{"compound": "B segregated at the fcc Ir Σ5 (210)[001] symmetric tilt GB", "system": "interstitial site, solute coverage 6.05 atoms/nm²", "method": "PBEsol + Landauer transport", "remark": "the same calculation in r2SCAN missed its lab check on pure metals' clean boundaries; the solute changed the boundary's structure; may not be converged", "excess specific resistance relative to the clean boundary [fΩ m²]": 0.471, "areal resistance [fΩ m²]": 0.918, "mean probability of electron backscattering at the interface [%]": 65.5, "Landauer–Büttiker conductance per unit area [×10¹⁵ S/m²]": 0.7129}
{"compound": "layered hexagonal (held flat) GaN with Mg on 12.5% of the cation sites and Si on 12.5% of the cation sites", "system": "stress-free, one quasi-random Ga36Mg6Si6N48 cell", "method": "HSE06 on r2SCAN+rVV10 geometries", "remark": "this method missed its lab check", "calculated electronic band gap (counting any defect levels) [eV]": 2.78}
{"compound": "F in place of one Ni atom in the top plane of the Ni-terminated δ-Ni2Si(100) surface", "system": "axes b < a < c, F relaxes off the site", "method": "RPBE on rescaled rev-vdW-DF2 geometries", "remark": "the same calculation in rev-vdW-DF2 missed its lab check on pure metals; the clean slab may be magnetic", "E_sub (F from HF(g) − ½ H₂(g), Ni to FM bulk Ni) [eV]": -0.53}
{"compound": "zinc blende GaN with Zr on 6.25% of the cation sites and compensating vacancies on 2.08% of the cation sites", "system": "stress-free, one quasi-random Ga44Zr3N48 cell", "method": "r2SCAN+rVV10", "effective CN of Ga": 4.0, "average bond length of Ga [angstrom]": 1.947, "effective CN of Zr": 3.9, "average bond length of Zr [angstrom]": 2.051, "effective CN of N": 3.9, "average bond length of N [angstrom]": 1.952}
{"compound": "a single Mo adatom on Ru(10-10)", "method": "transition-state theory on r2SCAN+rVV10 with PBEsol's prefactor", "remark": "this method missed its lab check on barriers; the slab's magnetism may be an artefact; the prefactor is assumed, and may be tenfold off", "exchange rate per path with a surface atom at 25 °C [s⁻¹]": 8.2e-16, "exchange rate per path with a surface atom at 100 °C [s⁻¹]": 2.9e-10, "exchange rate per path with a surface atom at 250 °C [s⁻¹]": 0.00064, "exchange rate per path with a surface atom at 400 °C [s⁻¹]": 2.1}
{"compound": "gas-phase dipolar dissociation e⁻ + CoF(CO)₃ → CoF(CO)₂⁻ + CO⁺ + e⁻", "method": "PBE0-D3(BJ)//ωB97X-D3(BJ)", "remark": "not checked against measurements; a ground state's spin is unsure", "minimum energy thermochemically required for the reaction at 0 K [eV]": 13.29}
{"compound": "amorphous SiO2 with 4.1 OH per nm²", "system": "etch step (*O)Si(OH)3 + H2O(g) → *OH + Si(OH)4(g) (H2O breaking the last Si-O back bond, with a neighbouring group of the surface as the proton's relay; once the site has reacted with 2 H2O), at the Si that starts bonded to O at 1.61, O at 1.61, O at 1.63 and O at 1.65 Å, whose 1.63 Å bond breaks, 1.45 nm² cell", "method": "rev-vdW-DF2//r2SCAN+rVV10", "remark": "not checked against measurements; one patch of a glass that a learned potential made; one site of one small amorphous model; the surface is metastable, as it has a lower form", "initial-state adsorption energy E_ad (negative for binding) [eV]": -0.66, "reaction energy from separated reactants to separated products [eV]": 0.78, "reaction energy ΔE at the most favourable site found (isolated reactants to isolated products) [eV]": 0.64, "relative energy of the adsorbed product state (separated reactants = 0) [eV]": -0.26, "desorption energy E_des of the volatile product [eV]": 1.04}
{"compound": "NiCl₂* + Al* → AlCl* + NiCl* on the Al/Ni-terminated NiAl(110) surface", "method": "harmonic transition-state theory on RPBE//rev-vdW-DF2", "remark": "a lower minimum lies just before the saddle", "log10 of the forward reaction rate per site in s⁻¹ at unit coverages and 200 °C": 11.1, "log10 of the forward reaction rate per site in s⁻¹ at unit coverages and 300 °C": 11.4, "log10 of the forward reaction rate per site in s⁻¹ at unit coverages and 400 °C": 11.5}